Within PBEsol, K3Na2AuO2Te (space group P-4m2) (under biaxial strain of +2% in the (001) plane, other dimensions fixed) is found to have a reciprocal of the direction-averaged inverse hole effective mass of 1.470 m₀, a ΔE vs. the undeformed cell of 3.442 meV per atom and a half-trace of the in-plane stress tensor (compression negative) of 1.081 GPa.

lithium aluminum oxide (LiAlO2) (space group P63/mmc) (at p = 12 GPa) was studied in PBEsol, where its reciprocal of the direction-averaged inverse hole effective mass equals 1.214 m₀.

Within GLLB-SC, Se2S (space group P21) is found to have a reciprocal of the direction-averaged inverse hole effective mass of 1.281 m₀.

strontium tin selenide (SrSn2Se3) (space group Immm) was studied in mBJ, where its reciprocal of the direction-averaged inverse hole effective mass equals 0.176 m₀.

Within rVV10, C16H10HgN4O2 (space group P-1) (at 4 GPa) is found to have a reciprocal of the direction-averaged inverse hole effective mass of 1.215 m₀.

calcium tin niobium oxide (CaSnNb2O8) (space group I-4m2) was studied in r2SCAN, where its reciprocal of the direction-averaged inverse hole effective mass equals 5.692 m₀ and its median energy of optical transitions equals 7.817 eV.

Within r2SCAN+rVV10, PbH3BrClF (space group Pnma) (fixed SnH3BrClF cell) is found to have a reciprocal of the direction-averaged inverse hole effective mass of 2.561 m₀.

C7H10NO5P (space group P-1) (at p = 2 GPa) was studied in optB86b-vdW, where its reciprocal of the direction-averaged inverse hole effective mass equals 1.996 m₀.

B6P5As (space group Cm) (+3.38% shear deformation between [001] and [010]) was studied in PBEsol, where its reciprocal of the direction-averaged inverse hole effective mass equals 0.272 m₀, its ΔE vs. the undeformed cell equals 6.861 meV per atom and its shear stress σ_s equals 5.465 GPa.

Within r2SCAN, wurtzite GaAs ((11-20) in-plane biaxial strain of +1.5%) is found to have a reciprocal of the direction-averaged inverse hole effective mass of 0.111 m₀, a ΔE vs. the undeformed cell of 4.831 meV per atom and a half-trace of the in-plane stress tensor (compression negative) of 2.342 GPa. Experimentally, unstrained GaAs (F-43m) has a hole mass of 0.47 m_e.

Within r2SCAN+D3(BJ), C2Cl4N3P (space group Cmcm) ((001) in-plane biaxial strain of +1%) is found to have a reciprocal of the direction-averaged inverse hole effective mass of 1.984 m₀, a ΔE vs. the undeformed cell of 0.365 meV per atom and a half-trace of the in-plane stress tensor (compression negative) of 0.298 GPa.

ordered Hg0.4Mg0.6Se0.6Te0.4 (space group Cm) was studied in PBEsol (remark: doubtful), where its reciprocal of the direction-averaged inverse hole effective mass equals 0.224 m₀.

Li2TlAsS4 (space group I-42m) (+1% biaxial strain in the (100) plane) was studied in r2SCAN (remark: doubtful), where its reciprocal of the direction-averaged inverse hole effective mass equals 0.738 m₀.

barium lead hafnium oxide (BaPb2Hf3O9) (space group Cmmm) was studied in PBEsol (remark: doubtful), where its reciprocal of the direction-averaged inverse hole effective mass equals 1.698 m₀.

BaLiBi intermetallic (space group P63/mmc) (+1.8% shear deformation between [0001] and [1-100]) was studied in GLLB-SC, where its reciprocal of the direction-averaged inverse hole effective mass equals 0.201 m₀.

Within r2SCAN, ordered Ga0.8Al0.2Sb0.4As0.6 (space group Imm2) is found to have a reciprocal of the direction-averaged inverse hole effective mass of 0.112 m₀, a polycrystalline shear modulus in the Voigt-Reuss-Hill approximation of 40.24 GPa, a Hill-averaged Young's modulus of 99.78 GPa, a ν_VRH of 0.240 and an empirically estimated Vickers hardness of 6.077 GPa.